Calculated properties

r2SCAN predicts that an O atom (bonded to 4 Ga at 1.86 to 2.14 Å) in In-Ga-O in the amorphous phase (In:Ga at. ratio 1:5) (sample 8, generated by quenching, no defect introduced) (remark: such values missed their lab check; a learned potential made the glass) has a ¹⁷O quadrupolar coupling constant C_Q of 2.57 MHz and an EFG asymmetry parameter η of 0.87.
HSE06 on r²SCAN geometries gives an O atom (bonded to 1 In, 1 Ga and 2 Zn; to 1 In, 1 Ga and 1 Zn without the defect; 2.98 Å from the defect) at an O vacancy (charge +2; the missing O was bonded to 1 Ga and 2 Zn; nearest metals Zn at 2.3 Å, Zn at 2.4 Å, Zn at 2.9 Å, Ga at 3.0 Å and Ga at 3.1 Å) in In-Ga-Zn oxide (amorphous, 1:3:6 metal atomic ratio) (remark: such values missed their lab check; a learned potential made the glass; includes a lasting rearrangement of the glass; the sign means little, as η is near 1) a ¹⁷O quadrupolar coupling constant C_Q of 3.48 MHz.
ωB97M-V//ωB97X-D3(BJ) predicts that the gas-phase reaction Zr(NH2)Cl3 + NH3 → Zr(NH2)2Cl2 + HCl (remark: this method missed its lab check on transition metals' reaction enthalpies) has an enthalpy of reaction at 298 K of 82.0 kJ mol⁻¹, a molar Gibbs energy change on reaction at 100 °C and a pressure of 1 bar of 87.4 kJ mol⁻¹, a molar Gibbs energy change on reaction at 200 °C and a pressure of 1 bar of 88.2 kJ mol⁻¹, a molar Gibbs energy change on reaction at 300 °C and a pressure of 1 bar of 88.7 kJ mol⁻¹ and a molar Gibbs energy change on reaction at 400 °C and a pressure of 1 bar of 89.0 kJ mol⁻¹.
RPBE on r²SCAN geometries gives substitutional Pd on the Ta site in amorphous Ta75Si25 (avg. over sites) (remark: not checked against measurements; a learned potential made the glass) a formation energy of the substitutional atom, bulk Pd and Ta references of -0.36 eV.
r2SCAN gives Sn solute at the Σ5(210)[001] STGB in bcc W (one segregated atom for every 0.90 nm² of boundary) (remark: only its sign was checked against measurements) a free-surface minus interface segregation energy per solute atom (Rice-Wang, negative = embrittling), with the most stable site on either fracture surface of -2.86 eV and a segregation-induced change in ideal work of fracture per unit area, solute at its most stable site on either fracture surface of -0.51 J/m^2.
r²SCAN+rVV10 gives a Zn atom (bonded to 2 C, and to O and Al of the surface) of intact adsorbed ZnEt2 on clean amorphous Al2O3 (surface concentration Γ = 0.90 nm⁻²) (remark: one small patch, and a learned potential made the glass; at best metastable, as a reacted form is lower; a bond of the surface opens) a min. Zn-C bond distance of 1.98 angstrom, a longest Zn–C bond of 2.16 angstrom, a Zn(adsorbate)-O(surface) bond distance of 2.07 angstrom, a Zn(adsorbate)-Al(surface) bond distance of 2.74 angstrom and a height z (z = 0 at the top heavy atom of the adsorbate-free surface) of 0.9 angstrom.
HSE06 gives a substitutional Mo atom in diamond-cubic Ge (at the measured lattice, charge 0, spin 1, about Td symmetry, nucleus: Ge with 3 Ge at 2.45 Å and 1 Mo at 2.49 Å, 2.49 Å from the atom with the most spin, mean of 4 alike) (remark: the isotropic part lacks core polarization) a ⁷³Ge hyperfine principal value A1 (ordered by increasing magnitude) of 16.9 MHz, an intermediate-magnitude principal value of the ⁷³Ge hyperfine tensor of 16.9 MHz and a germanium-73 hyperfine interaction along the principal axis of strongest coupling of 20.5 MHz.
DD-RSH-CAM predicts that a Sc substitutional on C in Si2CN4 (Aea2) (remark: this method missed its lab check on levels) has a zero-phonon transition energy for hole capture by the q = -1 defect of 3.85 eV, an E_rel (h⁺ capture at q = -1) of 1.70 eV, a peak photon energy emitted if hole capture by the -1 charge state is radiative of 2.15 eV and a 300 K emission peak width (FWHM) for capture of a VBM hole by the -1 charge state of 0.84 eV.
PBEsol with a finer k-mesh on r²SCAN+rVV10 geometries predicts that (0001)-oriented wurtzite Al0.67Sc0.33N between short-circuited titanium-terminated TiN(111) electrodes (8 cation planes thick, ordered alloy with zigzag chains of the rarer cation, rock-salt TiN strained to fit the film, abrupt single-domain model, with W in place of the metal of the electrode's first plane at its top interface, at the top electrode) (remark: the same calculation in r2SCAN+rVV10 missed its lab check; the electrode is strained by up to 5.6%; an electrode reconstructed; includes any change in the interface's bonding) has a Φn(P away from electrode) − Φn(P toward electrode) of -0.63 eV.
r2SCAN gives a silicon dangling bond back-bonded to three oxygen atoms near the interface of SiO2 with Si(001) (3.1 Å into the amorphous SiO2 from interface 1, total charge 0, reaction: Si• + NH3 → Si-NH2 + H) (remark: one path at one site in one model; the bonds that change differ from those named; the products have a lower arrangement; not checked against measurements) a final-state energy relative to the isolated neutral dangling bond and gas-phase NH3 of -0.36 eV.
r2SCAN gives Tc on Si's site in beta-Si3N4 (P63/m) (net spin 0 μB at charge -1 and 1 μB at charge -2) (remark: such values missed their lab check) a 0 K emission peak width (FWHM) for capture of a VBM hole by the -2 charge state of 0.53 eV.
LDA predicts that Hf0.5Zr0.5O2 with the antipolar Pbca structure (film constrained in plane to the (011) net of the polar phase, biaxially strained by 0%, own lowest-energy orientation, alloy modeled by one Hf16Zr16O64 SQS) (remark: not checked against measurements) has a smallest of the three pseudocubic lattice parameters of 4.971 angstrom, a pseudocubic lattice parameter bpc, with apc ≤ bpc ≤ cpc of 5.019 angstrom and a longest edge of the pseudocubic cell of 5.198 angstrom.
HISS predicts that H interstitial near the Ge(110) interface with GeO2 (z = 1.3 Å into a-GeO2 (z = 0 at interface 2), nearest bonded atoms 1 O at q = +1 and 1 O at q = -1) (remark: one site in one model; one charge is only metastable; the H stays a proton, with its electrons on the stack's own atoms; its depth differs with its charge; the same calculation in HSE06 missed its lab check) has a thermodynamic transition level ε(+1/-1) relative to the Ge valence band maximum of 1.00 eV.
transition-state theory on RPBE gives a single Pt adatom at an A step (with a square microfacet) of Co(0001) (remark: the same calculation in r2SCAN+rVV10 missed its lab check on barriers; a lower route may have been missed; the prefactor is assumed, and may be tenfold off) a push-out rate per path for descending the step at 25 °C of 1.2e+07 s⁻¹, a push-out rate per path for descending the step at 100 °C of 1.3e+08 s⁻¹, a push-out rate per path for descending the step at 250 °C of 1.9e+09 s⁻¹ and a push-out rate per path for descending the step at 400 °C of 8.7e+09 s⁻¹.
r2SCAN predicts that a Sb substitutional on Si in sinoite (Si2N2O) (net magnetization 0 μB (q = -1), 1 μB (q = -2)) (remark: one charge is never the lowest (negative U); the same atoms are lower as another defect; such values missed their lab check) has an E(q = -1, Req of q = -2) − E(q = -1, Req of q = -1) of 1.67 eV, a Huang–Rhys factor in charge state -1, starting from the geometry of charge state -2 of 56, a 1D effective phonon energy ħΩ, charge -1, -1/-2 CCD of 26 meV, an E(q = -2, Req of q = -1) − E(q = -2, Req of q = -2) of 1.45 eV, a Huang–Rhys factor in charge state -2, starting from the geometry of charge state -1 of 36 and a 1D effective phonon energy ħΩ, charge -2, -1/-2 CCD of 36 meV.
r²SCAN-D4//ωB97X-D3(BJ) predicts that gaseous CoH(cod) (name: (1,5-cyclooctadiene)hydridocobalt) (remark: not checked against measurements; a ground state's spin is unsure) has an IE_v of 6.74 eV, an ionization energy (adiabatic, cation rearranged) of 6.28 eV and an EA_adiab of 0.82 eV.
PBEsol on HSE06 geometries predicts that Al on Hf's site next to interstitial Cu in monoclinic HfO2 (P21/c) (charge -1, spin 1/2, about C1 symmetry, nucleus: Hf with 7 O at 2.08 to 2.28 Å and 1 Cu at 2.60 Å, 2.6 Å from the atom with the most spin) (remark: this charge is never the stable one) has an integrated spin magnetization in the atom's Voronoi volume of 0.136 electrons.
PBEsol on HSE06 geometries gives an Ag substitutional on Ti in rutile TiO2 (P42/mnm) (charge -2, spin 1/2, about C2h symmetry, nucleus: O with 2 Ti at 1.87 to 1.92 Å and 1 Ag at 2.10 Å, 2.1 Å from the atom with the most spin, mean of 2 alike) a ¹⁷O isotropic hyperfine coupling constant of -39.7 MHz, a ¹⁷O anisotropic HFCC A_aniso (A∥ = A_iso + 2A_aniso) of -21.5 MHz, a ¹⁷O nuclear quadrupole coupling e²Qq/h of -4.05 MHz and an integrated spin magnetization in the atom's Voronoi volume of 0.140 electrons.
DLPNO-CCSD(T)/CBS//B3LYP-D4 plus ωB97M-V/SMD solvation gives the breaking of the Si–N bond by two molecules of aqueous HF in a Si(NH2)2(OH)-NH2 cluster representing silicon nitride (1 M pre-complexed etchant, +3 explicit H2O, associative route) (remark: this method missed its lab check) a ΔG of the product complex vs. separated reactants (25 °C) of -122.3 kJ mol⁻¹.
r2SCAN gives an H atom (neighbours Zn at 1.62 Å (which has 3 O), Zn at 1.66 Å (3 O); nearest O at 2.46 and 2.78 Å) at an O vacancy holding two H (charge 0; as two H on metals; the missing O was bonded to 2 In and 1 Zn; nearest metals Zn at 2.0 Å, In at 2.1 Å, Zn at 2.9 Å, In at 3.1 Å and Zn at 3.4 Å) in In-Ga-Zn oxide (amorphous, 2:1:2 metal atomic ratio) (remark: such values missed their lab check, which had only other elements; a learned potential made the glass; includes a lasting rearrangement of the glass) a ²H quadrupole coupling constant C_Q of 0.058 MHz and an EFG asymmetry parameter η of 0.77.
r²SCAN + harmonic transition-state theory predicts that C interstitial migration in NbN (P-6m2) (C on the N site with that N atom displaced, fastest direction, in the (001) plane, 1 bar each of CH4 and H2, dilute limit, no compound formation) (remark: not checked against measurements) has a log10 permeability in atoms/(m·s) at 100 °C of -83.9, a log10 permeability in atoms/(m·s) at 400 °C of -34.0 and a log10 permeability in atoms/(m·s) at 800 °C of -10.6.
HSE06 predicts that a pair made of a P substitutional on Si and a Si-on-Hf antisite defect in HfSiO4 (I41/amd) (ground-state configuration in each charge state) (remark: the supercell may bias an open shell's anisotropy; not checked against measurements) has a thermodynamic transition level ε(+1/0) relative to the valence band maximum at a hydrostatic volumetric strain of -1.5% of 5.255 eV, a thermodynamic transition level ε(+1/0) relative to the valence band maximum at a hydrostatic volumetric strain of +1.5% of 4.787 eV, a CTL (+1/0) referenced to the valence band edge, +2% in-plane biaxial strain on (001) of 4.365 eV, a Fermi level above EV at which the stable charge state changes between +1 and 0, for the lowest-energy defect orientation at -1% strain under uniaxial stress along [100] of 5.134 eV and a Fermi level above EV at which the stable charge state changes between +1 and 0, for the lowest-energy defect orientation at +1% strain under uniaxial stress along [100] of 4.866 eV.
r²SCAN on HSE06 geometries gives F on N's site next to P on N's site in wurtzite GaN (P63mc) (charge +1, spin 1/2, about C1 symmetry, nucleus: Ga with 3 N at 1.91 to 1.94 Å, 2.96 Å from the atom with the most spin) (remark: this charge is never the stable one) an e²qQ/h for ⁶⁹Ga of 61.5 MHz and an integrated spin magnetization in the atom's Voronoi volume of 0.149 electrons.
PBEsol on HSE06 geometries gives a Be substitutional on B in h-BN (P63/mmc) (at the measured lattice, charge 0, spin 1/2, about C2v symmetry, nucleus: N with 3 B at 1.44 to 1.47 Å, 4.45 Å from the atom with the most spin) a ¹⁴N isotropic hyperfine coupling constant of 2.15 MHz, a ¹⁴N anisotropic hyperfine constant b (A∥ = a + 2b) of 4.58 MHz and an integrated spin magnetization in the atom's Voronoi volume of 0.090 electrons.
HSE06 ΔSCF on r²SCAN geometries predicts that an O atom (neighbours Ga at 1.86 Å (which has 4 O), Ga at 1.87 Å (4 O), Zn at 1.98 Å (4 O); 2.4 Å from the defect) at an O vacancy (charge +2; the missing O was bonded to 2 Ga and 1 Zn; nearest metals Zn at 1.7 Å, Ga at 2.2 Å, Ga at 2.6 Å, Ga at 3.1 Å and Zn at 3.1 Å) in Ga-Zn-O in the amorphous phase (Ga:Zn at. ratio 2:1) (remark: not checked against measurements; a learned potential made the glass; includes a lasting rearrangement of the glass; without the cell's charged background, about 0.2 eV higher per unit of positive charge) has a ΔBE(O 1s) relative to the O mean in the defect-free film of 0.62 eV.
HISS gives Ga-vacancy defect near the interface of a pseudomorphically strained Al0.25Ga0.75N epilayer on GaN(0001) (GaN (000-1) N-face against Al0.25Ga0.75N, interface 2, 1.6 Å into GaN, site bonded to 4 N) (remark: one site in one model; a broken-symmetry spin state; the same calculation in HSE06 missed its lab check) a U_eff (q = 0) of 0.13 eV.
r2SCAN predicts that an O atom (bonded to 2 In and 1 Ga; 3.50 Å from the defect) at an O vacancy with one H 3.6 Å away (charge -1; as H on metal; the missing O was bonded to 3 In and 1 Ga; the metals nearest to the vacant site are Ga at 1.3 Å, In at 1.7 Å, In at 2.6 Å, In at 2.6 Å and In at 3.7 Å) in In-Ga-O in the amorphous phase (In:Ga at. ratio 3:1) (remark: such values missed their lab check; a learned potential made the glass; metals trap two of the electrons, and in HSE06 such forms are almost never as stable as charge +1) has a ¹⁷O quadrupolar coupling constant C_Q of 5.59 MHz and an EFG asymmetry parameter η of 0.37.
r²SCAN+rVV10 gives one CH4 molecule in amorphous TiSi2O6 (at one cell's bottleneck, in a ring of 4 Ti, 4 Si and 8 O atoms, centred 1.79 Å from the nearest atom of the undisturbed glass, closest contact H to O 2.20 Å) (remark: not checked against measurements; a learned potential made the glass; bonds of the glass change) a permeation barrier (highest point on the lowest-barrier path through the glass, relative to the free gas) of 1.80 eV, an activation energy for diffusion, from the most stable site to the top of the easiest path through the glass of 2.15 eV and a ΔZPE (permeation barrier) of 0.14 eV.
PBEsol gives the band of the bend of OH bonded to Hf and Si (one mode per cell) at the reacting site before the step O-HfCl3* + MeNH2 → O-HfCl2(NHMe)* + HCl (earlier: HfCl4 binds at O-H and loses Cl as HCl) on hydroxylated α-cristobalite SiO2(101) (single silanols, 4.9 OH/nm²) (cell covering 1.6 square nanometres) (remark: such values missed their lab check in r2SCAN+rVV10) a harmonic vibrational wavenumber ν̃ of 1152 1/cm.
RPBE//r²SCAN+rVV10 gives the etch step (*Si)2SiI2 + HI(g) → (*Si)SiI3 + *SiH (HI breaking the Si-Si back bond; once the site has reacted with 1 HI) on H/Si(111) at a coverage of one H on every top-layer Si atom (computational cell spanning 1.15 nm² in the surface plane) (remark: not checked against measurements) a reactant adsorption energy (negative if bound) of 0.05 eV and an energy of reaction from isolated reactants to product at the most favorable site sampled of 0.16 eV.
HSE06 predicts that a pair made of a Zr substitutional on Al and a N-site vacancy in wurtzite AlN (charge -1, spin 1/2, about Cs symmetry, nucleus: N with 4 Al at 1.87 to 1.95 Å, 3.52 Å from the atom with the most spin, mean of 2 alike) has a ¹⁴N isotropic hyperfine coupling constant of 24.1 MHz, a ¹⁴N anisotropic hyperfine constant b (A∥ = a + 2b) of 2.45 MHz, an integrated spin magnetization in the atom's Voronoi volume of 0.059 electrons, a PAW-sphere s spin population of the atom of 0.008 electrons and a PAW-sphere p spin population of the atom of 0.032 electrons.
RPBE//rev-vdW-DF2 gives the decomposition of surface-bound HCOOH to surface-bound COOH and H on Ru(0001) with 5.9 coadsorbed O atoms per nm² (1.02 nm² of surface per periodic cell) (remark: the barrier may be too high, as the path starts above the reactants' lowest state; any barrier to entering the layer is left out) a saddle-point energy with respect to the gaseous reactant of 0.89 eV.